Q: What does r2SCAN+rVV10 give for tetragonal (P42/nmc) HfO2 co-doped with 6.25 at.% La and 6.25 at.% Nb (cation basis) (clamped to the polar phase's (001) plane at 0% biaxial strain, in its own lowest orientation, one quasi-random Hf28La2Nb2O64 cell) (remark: the tetragonal cell is distorted, and is tetragonal only on average)?
A: The effective coordination number of Hf is 6.4, the effective coordination number of Nb is 4.5 and the mean bond length of Nb is 1.929 Å.

Q: What does r2SCAN+rVV10 give for vacancy-compensated N-doped Hf0.5Zr0.5O2 in the antipolar Pbca phase (anion sites 3.12% N, O sites 1.56% vacant) (clamped to the polar phase's (001) plane at 0% biaxial strain, in its own lowest orientation, one quasi-random Hf16Zr16O61N2 cell)?
A: The effective coordination number of Hf is 6.7, the mean bond length of Hf is 2.136 Å, the effective coordination number of Zr is 6.8, the mean bond length of Zr is 2.152 Å, the effective coordination number of O is 3.4 and the mean bond length of O is 2.143 Å.